DFT results

ordered Sc0.125Al0.875N (Cm), antimony incorporated on the scandium sublattice, alloy with an ordered atomic arrangement
functional: G0W0@r²SCAN + r²SCAN relaxation energies
remark: the host's gap may be too narrow; not converged with the cell's size; not checked against measurements
(-1/0) defect level above the top of the valence band: 5.16 eV

diamond cubic Si (Fd-3m), Pt on Si's site next to interstitial Na, net spin 1 μB at charge +2 and 0 μB at charge +1
functional: DFT (r2SCAN)
remark: the spin is unsure; the pair isn't bound at some charges; one charge would lose its carrier to a band; this method missed its lab check
(+1/+2) defect level above the top of the valence band: -0.09 eV
(+1/+2) defect level below the bottom of the conduction band: 0.87 eV

2H-tungsten(IV) selenide (P63/mmc), silver incorporated on the tungsten sublattice
functional: r²SCAN+rVV10 with HSE06 band edges
remark: less sure for a partly filled d or f shell; a lower state may be missing
(0/+1) defect level above the top of the valence band: 0.25 eV
(0/+1) defect level below the bottom of the conduction band: 1.25 eV
(-1/0) defect level above the top of the valence band: 0.69 eV
(-1/0) defect level below the bottom of the conduction band: 0.81 eV
(-2/-1) defect level above the top of the valence band: 1.13 eV
(-2/-1) defect level below the bottom of the conduction band: 0.37 eV

baddeleyite-type hafnium(IV) oxide, pair made of a fluorine interstitial defect and fluorine incorporated on the oxygen sublattice, ground-state structure at each charge state q
functional: DD-r²SCAN
remark: not checked against measurements
(-1/0) defect level above the top of the valence band: 6.19 eV
pressure coefficient of the (0/-1) transition level relative to the valence band maximum: 25 meV/GPa
rate of change with pressure of E_C − E_T for the (0/-1) level: -18 meV/GPa

zirconium(IV) oxide (Pca21), silicon incorporated on the oxygen sublattice, lattice site of multiplicity 4 and Wyckoff letter a, bonded to 3 Zr and 1 O, bond lengths averaging 2.23 Å
functional: r²SCAN with HSE06 band edges
remark: a charge may not be stable; the host's gap may be too narrow
(+1/+2) defect level above the top of the valence band: 3.84 eV
(+1/+2) defect level below the bottom of the conduction band: 1.66 eV
(0/+1) defect level above the top of the valence band: 3.87 eV
(0/+1) defect level below the bottom of the conduction band: 1.63 eV

B4 zinc monoxide, rhodium incorporated on the zinc sublattice, total spin moment of 2 μB in the +1 charge state and 3 μB in the 0 charge state
functional: DFT (r2SCAN)
remark: this method missed its lab check
(0/+1) defect level above the top of the valence band: 0.61 eV
(0/+1) defect level below the bottom of the conduction band: 0.65 eV

alpha-trisilicon tetranitride, tantalum interstitial defect
functional: G0W0@r²SCAN + r²SCAN relaxation energies
remark: a lower state may be missing; spin-orbit coupling matters here, and is left out; less sure for a partly filled d or f shell; the host's gap may be too narrow; not converged with the cell's size; not checked against measurements
(+1/+2) defect level above the top of the valence band: 3.05 eV
(-1/+1) defect level above the top of the valence band: 5.02 eV
(-2/-1) defect level above the top of the valence band: 5.56 eV

Se interstitial within a freestanding 1T-PtSe2 monolayer
functional: hybrid DFT (HSE06)
remark: the same atoms are lower as another defect; such values missed their lab check
(+1/+2) defect level above the top of the valence band: -0.51 eV
(+1/+2) defect level below the bottom of the conduction band: 2.49 eV
(+2/+1) charge transition level relative to the vacuum level: -6.64 eV
(0/+1) defect level above the top of the valence band: 0.38 eV
(0/+1) defect level below the bottom of the conduction band: 1.60 eV
(+1/0) charge transition level relative to the vacuum level: -5.75 eV

zinc-blende gallium monoarsenide, nitrogen interstitial defect
functional: r²SCAN with HSE06 band edges + a polaron self-interaction correction
remark: a lower state may be missing; spin-orbit coupling matters here, and is left out; may be too deep
(-1/0) defect level above the top of the valence band: 0.91 eV
(-1/0) defect level below the bottom of the conduction band: 0.45 eV

ordered Hf0.5Zr0.5O2 (Cmmm), arsenic incorporated on the oxygen sublattice, Wyckoff 4g, CN = 1 (Hf) + 2 (Zr), ⟨d⟩ = 2.10 Å
functional: hybrid DFT (HSE06)
remark: the host's gap may be too narrow; not checked against measurements
(-1/+3) defect level above the top of the valence band: 3.23 eV
(-1/+3) defect level below the bottom of the conduction band: 2.08 eV

4H-carborundum, rhodium interstitial defect, total spin moment of 1 μB in the +2 charge state and 2 μB in the +1 charge state
functional: DD-r²SCAN
remark: the spin is unsure
(+1/+2) defect level above the top of the valence band: 1.18 eV
(+1/+2) defect level below the bottom of the conduction band: 2.32 eV

zinc-blende InAs (F-43m), interstitial Cu
functional: DD-RSH-CAM + a hydrogenic model with r²SCAN's band mass
remark: a lower state may be missing; spin-orbit coupling matters here, and is left out; less sure for a partly filled d or f shell; this method missed its lab check
(0/+1) defect level above the top of the valence band: 0.53 eV
(0/+1) defect level below the bottom of the conduction band: 0.00 eV